Calculated properties

- InAlSeS<sub>2</sub> in P6<sub>1</sub>, #169: r2SCAN+rVV10 K<sub>0</sub> 35 GPa
- Sc<sub>3</sub>SiS<sub>2</sub> in Immm, #71: DFT-r2SCAN K<sub>0</sub> 94 GPa